formula; symmetry; case; functional; remark; highest Γ-point phonon frequency [cm-1]
YScIn2N4; P4mm; +2% biaxial strain in the (001) plane; HISS; without LO-TO splitting; 692
MgZn4Te5; I-4m2; -; PET-MAD-S 1.6 (machine-learned potential); without LO-TO splitting; 301
trigonal LiTlGeF6; P312; -; PET-MAD-S 1.6 (machine-learned potential); without LO-TO splitting; 595
rhombohedral Zr3N2; R3m; -; DFT (PBEsol); without LO-TO splitting; 520
tetragonal Al5P4Sb; I-4; -; GFN1-xTB (tight binding); without LO-TO splitting; 414
rock-salt MgSe; Fm-3m; -2% uniaxial strain along [111]; PET-OMat-S (machine-learned potential); without LO-TO splitting; 183
tetragonal ScNb2Mn3; P4/mmm; at 4 GPa; DFT (PBEsol); without LO-TO splitting; 284
tetragonal AgAlS2; P-4m2; at 0.5 GPa; DFT (r2SCAN); without LO-TO splitting; 472
rhombohedral InGaZnO4; R3m; -; DFT (PBEsol); without LO-TO splitting; 626
monoclinic Na2NiZnO4; P2/m; +1.2% uniaxial strain along [100]; PET-MAD-S 1.6 (machine-learned potential); without LO-TO splitting; 569
Mg4LaZn; P4/mmm; -; AM05; without LO-TO splitting; 259
orthorhombic TaRuNiCu; Pmmm; -1.6% biaxial strain in the (001) plane; HISS; without LO-TO splitting; 272